[DFT-r2SCAN] MgCdHgS3 (Imm2): calculated band gap = 1.44 eV
[DFT-HSE06] B2PAs (R3m), +2.4% biaxial strain in the (10-10) plane: calculated band gap = 1.46 eV
[evGW0@r2SCAN] Pt2Ge2TeSe (P21), -2% uniaxial strain along [010]: calculated band gap = 0.92 eV
[DFT-PBEsol] SrZrO3 (Cmcm): calculated band gap = 3.55 eV
[LAK] BaMgAg2As2O8 (P-3): calculated band gap = 2.53 eV
[MS2] karrooite (magnesium dititanate): calculated band gap = 3.22 eV; vs experiment: band gap 3.6 eV (298 K)
[GW (G0W0 from r2SCAN)] Li2MoTe4 (I-42m), at 1 GPa: calculated band gap = 0.89 eV
[DFT-HSE06] Co3Pb (Cmcm): calculated band gap = 0.00 eV
[AM05] Mn3Fe2Pd (P3m1) (remark: not the ground state): calculated band gap = 0.00 eV
[DFT-PBEsol] Pd6NiAu (P4/mmm), no spin: calculated band gap = 0.00 eV
[DFT-PBEsol] CsSe3 (P-1), +0.8% uniaxial strain along [001]: calculated band gap = 0.74 eV
[DFT-r2SCAN] Cd3ZnTe2Se2 (Pm), P1 order with 58% unlike pairs: calculated band gap = 1.00 eV